Calculated properties

Sc5AlN6 (P-3m1)
functional: LDA
remark: doubtful: it includes the strain energy of another functional's geometry
heat of formation: -2.2 eV/atom

NaRhS2 (sodium rhodium sulfide) (R-3m)
functional: r²SCAN
heat of formation: -0.9 eV/atom

ZnSiSb2 (I-42d)
functional: SevenNet-0+D3(BJ) (machine-learned potential)
heat of formation: 0.1 eV/atom

NaSnS2 (sodium tin sulfide) (R-3m)
functional: r²SCAN
heat of formation: -0.8 eV/atom

Al-Zr-Ti compound AlZr2Ti (P4/mmm)
functional: TPSS
remark: doubtful: it includes the strain energy of another functional's geometry
heat of formation: -0.2 eV/atom

NaCu3O2 (sodium copper oxide) (P2)
functional: r²SCAN
heat of formation: -0.7 eV/atom

ZrTi2S3Se3 (P3m1)
functional: r2SCAN+rVV10
remark: doubtful: it includes the strain energy of another functional's geometry
heat of formation: -1.5 eV/atom

W-Au-Zn compound W2Au3Zn (P4/mmm)
functional: PBEsol
heat of formation: 0.2 eV/atom

KMg4Sb3 (P4/mmm)
functional: PBEsol
heat of formation: -0.4 eV/atom

AgGaSiSe4 (I-4)
functional: r²SCAN
heat of formation: -0.5 eV/atom

HfAl2Si (hafnium aluminum silicide) (I4/mmm)
functional: PBEsol
heat of formation: -0.4 eV/atom

TiAlSi (P3212)
functional: r²SCAN
heat of formation: -0.3 eV/atom